{"formula": "zircon-type ZrSiO₄", "observed": "shear modulus 109 GPa (zircon, single crystal, 298 K, isotropic average, nonmetamict), Young's modulus 230 GPa (zircon, 298 K, approximate), Poisson's ratio 0.25 (zircon, 298 K), C11 423 GPa (zircon), C12 70.3 GPa (zircon, single crystal, nonmetamict), C13 154.2 GPa (zircon, single crystal, set ii of three)", "xc": "LAK", "G_iso [GPa]": 104, "orientation-averaged Young's modulus [GPa]": 270, "isotropic Poisson's ratio": 0.297, "C11 [GPa]": 406, "C12 [GPa]": 61.1, "C13 [GPa]": 154}